First-principles data

ilmenite-type LiNbO3 (R-3), Sn substituting for Li, 1 in 8; hybrid DFT (HSE06); cell length a: 5.267 angstrom; unit-cell parameter c: 14.70 angstrom; average of the 6 shortest interatomic distances from the doping site: 2.377 angstrom; atomic volume change ΔΩ/Ω0: 5.587 %